Compound	Case	Theory	Remark	ε∞ (E ⊥ c)	ε∞ parallel to c
wurtzite AlN with 16.7% Nd on the cation sublattice	zero stress, one Al40Nd8N48 special quasirandom structure (SQS)	r²SCAN+rVV10	this method missed its lab check	5.03	5.12